## TiSi₂(010) (Cmcm)/cubic Ca₃SnO(110), coincidence cell 2
r2SCAN+rVV10 with HSE06 band edges results
remark: this method failed a lab check: a barrier's change between two metals on one substrate
electron Schottky barrier: 0.776 eV
hole Schottky barrier: -0.536 eV

## tetragonal Nb₃B₂(100)/hexagonal BN(0001)
r2SCAN+rVV10 with HSE06 band edges results
remark: this method failed a lab check: a barrier's change between two metals on one substrate
electron Schottky barrier: 1.82 eV
hole Schottky barrier: 3.70 eV

## monolayer ZrSe3 on Td-WTe2
r2SCAN+rVV10 with HSE06 band edges results
remark: this method failed a lab check: a barrier's change between two contacts, against spectra
electron Schottky barrier: 0.371 eV
hole Schottky barrier: 0.853 eV

## Fm-3m ThN(111) on R-3m Sr2NBr(10-14)
r2SCAN+rVV10 with HSE06 band edges results
remark: this method failed a lab check: a barrier's change between two metals on one substrate
electron Schottky barrier: 2.12 eV
hole Schottky barrier: 0.761 eV